Within PET-OMAD-S (machine-learned potential), Ag2SiSeTe2 (space group Cmc21) is found to have a ΔH<sub>f</sub> of -0.06 eV per atom.

Y9In3O2 (space group P-3m1) was studied in DFT (LDA), where its electronic DOS in a window of about ±0.4 eV centered on the Fermi energy equals 0.789 states/eV per atom.

Within DFT (r2SCAN), a neutral vanadium-on-zinc antisite in rhombohedral NV<sub>2</sub>Zn (space group R-3m) (28-atom simulation cell) is found to have a mean outward displacement of first-shell atoms from the defect site of -0.029 Å and a maximum host-atom displacement Δr<sub>max</sub> of 0.033 Å.

Antimony-site selenium (Se<sub>Sb</sub>) in rhombohedral Sb<sub>2</sub>Te<sub>3</sub> (space group R-3m) (substitution level 1/14) was studied in optB88-vdW (remark: doubtful: it includes the strain energy of another functional's geometry), where its substitution energy E<sub>sub</sub> equals 1.19 eV.

Zinc-site gallium (Ga<sub>Zn</sub>) in monoclinic Sn<sub>2</sub>SrZn (space group P2<sub>1</sub>/m) (25% Ga-doped) was studied in DFT (r2SCAN), where its cell length a equals 5.087 Å, its b lattice parameter equals 4.557 Å, its cell length c equals 9.900 Å, its average nearest-neighbor distance at the 5-coordinate dopant site equals 2.813 Å and its volume change per atom equals 1.547 %.

Within DFT (r2SCAN), tetragonal CoPt<sub>3</sub>Sc<sub>2</sub>Si<sub>4</sub> (space group P-4m2) is found to have an electronic DOS in a window of about ±0.4 eV centered on the Fermi energy of 0.448 states/eV per atom.

Within DFT (LDA), tetragonal HgS<sub>3</sub>Sn<sub>2</sub>(001) (space group I4/mmm) (17.7 Å thick film) (remark: doubtful) is found to have a workfunction of 4.41 eV.

Within hybrid DFT (HSE06), tetragonal MgO<sub>4</sub>S(100) (space group I-4) (10.4 Å thick film) is found to have a calculated E<sub>g</sub> (direct) of 6.662 eV.

Within r²SCAN+rVV10, orthorhombic AgCoF<sub>4</sub>(010) (space group Cmmm) (3.6 Å thick film) (remark: not the ground state; doubtful: it includes the strain energy of another functional's geometry) is found to have a surface energy σ of 0.32 J/m^2.

Within SOGGA, a neutral Mo vacancy in WMoPt2 (space group P4/mmm) (32-atom cell, from the pure elements) (remark: doubtful: it includes the strain energy of another functional's geometry) is found to have a defect formation energy of 2.23 eV.

Within hybrid DFT (HSE06), arsenic-site selenium (Se<sub>As</sub>) (site 3 of 4) in trigonal Al<sub>2</sub>As<sub>2</sub>InSb (space group P3m1) (substitution level 1/12) is found to have a calculated HOMO-LUMO gap of 0.000 eV.

The (10-10) surface of Na3Ba3As2Bi (space group P-62m) (14.2 Å film) was studied in HISS+SOC, where its calculated E<sub>g</sub> (direct) equals 0.629 eV.

Within MACE-MPA-0 (machine-learned potential), tetragonal CaGa<sub>2</sub>NiRu (space group I-4m2) is found to have a volume per atom of 18.2 Å3/atom.

Within hybrid DFT (HSE06), cubic HHfN(110) (space group F-43m) (5.2 Å thick film) is found to have an E<sub>vac</sub> − E<sub>CBM</sub> of 2.99 eV.

Within DFT (LDA), Sc7As2Te2 (space group Imm2) (remark: doubtful: the average over energy may be far from the value at the Fermi level itself, and can even change the other way) is found to have an electronic DOS in a window of about ±0.4 eV centered on the Fermi energy of 1.062 states/eV per atom.

Within DFT (r2SCAN), copper-site platinum (Pt<sub>Cu</sub>) in hexagonal AuC<sub>2</sub>CuV<sub>4</sub> (space group P-6m2) (substitution level 1/4) is found to have an electronic DOS in a window of about ±0.4 eV centered on the Fermi energy of 0.611 states/eV per atom.